{"formula": "amorphous Al₂O₃ surface bearing 7.2 OH groups per nm²", "case": "MoO2Cl2 adsorbed on a full inhibitor layer of hexamethyldisilazane (bound by SiMe3(NHSiMe3) + H* → SiC3H9* + SiC3H11N; 2.7 per nm²), less one molecule per cell,, 1.11 nm² cell", "xc": "r²SCAN+rVV10", "remark": "one patch of a glass that a learned potential made; the slab has a lower form", "shortest distance from the molecule's Mo to the surface's O [angstrom]": 2.24, "shortest distance from the molecule's O to the surface's Al [angstrom]": 2.01, "height of the precursor Mo atom above the topmost heavy atom of the undisturbed layer [angstrom]": -1.5, "sum of the Bader net atomic charges over the adsorbed molecule [e]": -0.21}
{"formula": "α-cristobalite SiO₂(101) surface with a single-silanol density of 4.9 nm⁻²", "case": "MoOCl4 adsorbed, 1.63 nm² cell", "xc": "r²SCAN+rVV10", "shortest distance from the molecule's Mo to the surface's O [angstrom]": 2.46, "shortest distance from the molecule's Cl to the surface's H [angstrom]": 2.45, "sum of the Bader net atomic charges over the adsorbed molecule [e]": -0.01}
{"formula": "wurtzite CoO(0001) with 5.7 bridging OH per nm² (a model of native cobalt oxide)", "case": "MoO2Cl2 adsorbed, 1.40 nm² cell", "xc": "r²SCAN+rVV10", "remark": "includes a rearrangement of the surface", "shortest distance from the molecule's Mo to the surface's O [angstrom]": 1.79, "shortest distance from the molecule's O to the surface's Co [angstrom]": 1.95, "shortest distance from the molecule's Cl to the surface's Co [angstrom]": 2.32, "adsorption-induced elongation of the molecule's longest-stretched Mo-Cl bond [%]": 17, "sum of the Bader net atomic charges over the adsorbed molecule [e]": -0.60}
{"formula": "W native oxide, modeled as a-WO₃ with 4.1 OH/nm²", "case": "MoO2Cl2 adsorbed, 1.46 nm² cell", "xc": "r²SCAN+rVV10", "remark": "one patch of a glass that a learned potential made", "shortest distance from the molecule's Mo to the surface's O [angstrom]": 2.43, "shortest distance from the molecule's Cl to the surface's H [angstrom]": 2.55, "sum of the Bader net atomic charges over the adsorbed molecule [e]": 0.00}